Simulation summary

Calculations on HgZn$_2$Se$_3$ (mercury zinc selenide) (Imm2, orthorhombic) (temperature: 600, bands: hse06, carriers: electrons, doping: 19) with r2SCAN's bands fitted to HSE06's (with spin-orbit coupling) yield an E$_g$ of the adopted band structure in HSE06 with spin-orbit interaction of 1.27 eV.